Computed values

ZrSi2 (Cmcm) by RPBE + Boltzmann transport (remark: the same calculation in r2SCAN missed its lab check) => phonon-limited resistivity at 673 K (along a) 39.6 μΩ cm, phonon-limited resistivity at 673 K (along b) 98.9 μΩ cm, phonon-limited resistivity at 673 K (along c) 33.2 μΩ cm, phonon-limited resistivity at 673 K (averaged over directions) 45.8 μΩ cm